Q: What does rev-vdW-DF2 give for Al substituting for Ge in La4GeTe3 [Cmmm] (1 in 4)?
A: The DOS within ~0.4 eV of E_F is 0.445 states/eV per atom.